Relaxed structures from a DFT study of the gas-phase insertion SiCl(CH3)3 + GeH2 → CH3Si(CH3)2GeH2Cl

They can include metastable forms and fragments. Learned potentials proposed many of the starting structures.

A free molecule (3 C, 1 Cl, 1 Ge, 11 H and 1 Si atoms, singlet), relaxed in ωB97X-D3(BJ):
17
pbc="F F F"
C 1.339 -0.291 -1.48
H 0.848 -0.821 -2.311
H 2.156 -0.927 -1.105
H 1.789 0.629 -1.887
Si 0.121 0.13 -0.12
C -1.288 1.168 -0.775
H -1.798 0.67 -1.614
H -2.033 1.351 0.015
H -0.919 2.144 -1.13
C 0.973 0.983 1.308
H 0.264 1.161 2.131
H 1.805 0.377 1.699
H 1.381 1.957 0.99
Ge -0.837 -1.858 0.744
H -1.71 -2.678 -0.224
H 0.119 -2.826 1.464
Cl -2.21 -1.17 2.292
